Calculated properties

Task: estimate the r²SCAN with HSE06 band edges result for Re_Al in zincblende AlAs [No. 216] (remark: a charge may not be stable).
Answer: minimum stable charge q_min -1 e

Q: What does r²SCAN+rVV10 with HSE06 band edges give for Mgᵢ in ordered AlSb₀.₇₅As₀.₂₅ [No. 215] (ordered alloy) (remark: a further charge may be stable; a lower state may be missing; the guest may have taken a host atom's site)?
A: The minimum stable charge q_min is 0.00 e.

Q: What does r²SCAN+rVV10 with HSE06 band edges give for Au_In in InSb-I (remark: a charge may not be stable; this method missed its lab check)?
A: The minimum stable charge q_min is -2 e.

Q: What does r²SCAN+rVV10 with HSE06 band edges give for Re_Zn in ordered Mg₀.₅Zn₀.₅Se [No. 115] (ordered alloy) (remark: a further charge may be stable)?
A: The minimum stable charge q_min is -1 e.